DFT results

InGaZnO<sub>4</sub> in P2/m, O<sub>i</sub>-Hf<sub>In</sub> pair, Ga and Zn ordered in rows, charge +2, spin 1/2, on the In site with 6 O at a mean 2.19 Å, about Cs symmetry, nucleus: O with 1 O at 1.32 Å and 2 In at 2.26 to 2.27 Å, part of the defect, 1.32 Å from the atom with the most spin / DD-PBE0 on HSE06 geometries / isotropic ¹⁷O hyperfine coupling a -31.2 MHz / axial ¹⁷O hyperfine coupling b (A∥ = a + 2b) -70.2 MHz / quadrupole coupling eQVzz/h of ¹⁷O 15.4 MHz / net spin on the atom (in its Voronoi cell) 0.385 electrons
gas-phase oxidative addition RhCp(CO) + CH4 → RhH(CH3)Cp(CO) / r2SCAN-D4//ωB97X-D3(BJ) (remark: the same calculation in ωB97M-V missed its lab check on transition metals' reaction enthalpies) / reaction enthalpy at 298 K -90.1 kJ/mol
two-atom system of uncharged Sc and Os in free space, lowest state found, E(AB) − E(A) − E(B) / scalar-relativistic Hartree-Fock (remark: not checked against measurements) / interaction energy (0.3 Å apart) 9014.4 eV / interaction energy (0.35 Å apart) 6033.4 eV / interaction energy (0.4 Å apart) 4138.1 eV / interaction energy (0.45 Å apart) 2901.8 eV / interaction energy (0.5 Å apart) 2086.6 eV / interaction energy (0.6 Å apart) 1151.8 eV
AlSb in F-43m, 90° Shockley partial, Burgers vector 1/6⟨112⟩, line along ⟨110⟩, glide plane (111), core structure: glide set, with the double-period reconstruction, dipole array with cores 21 Å apart / DFT (r2SCAN) (remark: not checked against measurements) / shortest Al-Sb bond (at the Al core) 2.62 Å / longest Al-Sb bond (at the Al core) 2.80 Å / Al-Al bond length (at the Al core) 2.60 Å
dissociation of adsorbed SiH<sub>4</sub> into adsorbed SiH<sub>3</sub> and H on Cl-precovered Mo(110) (5.3 Cl atoms per nm²), A = 1.12 nm² / rev-vdW-DF2 (remark: not checked against measurements; the layer rearranges into a higher form than its reference, and a lower one may exist; it may split as it lands) / reaction energy (each species adsorbed separately) -0.51 eV
Sc-substituted polar orthorhombic ZrO<sub>2</sub> with Sc on 6.25% of cation sites and 1.56% of the O sites vacant to compensate it, film orientation (111), -1% biaxial strain, Zr<sub>30</sub>Sc<sub>2</sub>O<sub>63</sub> simulation cell, one quasi-random structure / HSE06 on r2SCAN+rVV10 geometries (remark: not checked against measurements) / theoretical band gap (counting any defect levels) 4.9 eV
pseudomorphic Nb/W(110) / rev-vdW-DF2 (remark: the same calculation in r2SCAN+rVV10 missed its lab check on wetting) / energy per atom to add monolayer 1 from the unstrained bulk metal (negative if it wets) -0.55 eV / energy per atom to add monolayer 2 from the unstrained bulk metal -0.09 eV / energy per atom to add monolayer 3 from the unstrained bulk metal 0.03 eV / change in surface energy from the first monolayer, against the bulk metal -1.23 J/m² / energy per atom to bury the first monolayer under the substrate's top layer 0.34 eV
gaseous Au(C2H4), name: (ethylene)gold / ωB97M-V//ωB97X-D3(BJ) (remark: not checked against measurements; unsure, as CCSD(T) disagrees) / adiabatic electron affinity (the anion is in loosely held pieces) 1.60 eV / anion vertical detachment energy (the anion is in loosely held pieces) 1.99 eV
Pt in Fm-3m, Li substituting for Pt at the unstable stacking fault for 1/6[11-2] slip on (111) / RPBE on r2SCAN geometries (remark: not checked against measurements) / segregation energy (on the site nearest the fault plane, negative if bound) 0.042 eV / segregation energy (on the lowest site near the fault, negative if bound) -0.042 eV
gas-phase electron-impact dissociative ionization TaCl<sub>5</sub>(C<sub>2</sub>H<sub>4</sub>) + e⁻ → C<sub>2</sub>H<sub>4</sub>⁺ + TaCl<sub>5</sub> + 2e⁻ / r2SCAN-D4//ωB97X-D3(BJ) (remark: not checked against measurements) / thermochemical threshold energy at 0 K 10.43 eV
isolated slab with 6 metal-atom layers built from bulk ferroelectric Pca21 HfO<sub>2</sub> in the (001) orientation, polar axis ∥ c, 1×2 cell (52 Å²), per cell: 2 OH⁻ added on the (+) face, as many H⁺ on the (−) face, 2 mid-film Hf replaced by Lu, 1 O vacancy / PBEsol on r2SCAN+rVV10 geometries (remark: not checked against measurements) / solution energy (taking up bixbyite Lu2O3 and giving off monoclinic HfO2) -0.155 eV per Lu
N at the coincidence interface of Mo(110) with N-terminated wurtzite AlN(000-1), area per solute 0.84 nm², supercell with 6:5 surface cells, rotation angle 19.5°, in-plane strains in AlN of 1.4% and -0.6% / DFT (r2SCAN) (remark: not checked against measurements; an idealized interface, with no sites tried inside the AlN) / segregation energy from an interstitial site in bulk Mo (negative if bound) (most stable site) -1.62 eV